Simulation summary

1. amorphous In-Ga mixed oxide with a molar In-to-Ga ratio of 2:1, In atom (bonded to 6 O; 3.92 Å from the defect) at an O vacancy holding two H (charge 0; as two H on metals; the missing O was bonded to 1 In and 2 Ga; nearest metals Ga at 2.0 Å, Ga at 2.1 Å, In at 2.4 Å, In at 2.9 Å and Ga at 3.6 Å): r²SCAN (remark: such values missed their lab check, which had only other elements; a learned potential made the glass; the sign means little, as η is near 1) ¹¹⁵In quadrupolar coupling constant C_Q -131 MHz, η (EFG) 0.97